Calculated properties

Task: estimate the DFT-r2SCAN result for cadmium diffusion by exchange with a vacancy in Si2Ti (Cmcm, orthorhombic) (replacing silicon, paired with a silicon vacancy, with a < c < b).
Answer: Bader charge of Cd in the lowest-energy configuration -0.11 e, Cd magnetic moment in the lowest-energy configuration 0 Bohr magnetons, ground-state relaxation volume 2.9 Å^3, shortest Cd-Si distance in the lowest-energy state 2.58 Å and shortest Cd-Ti distance in the lowest-energy state 2.72 Å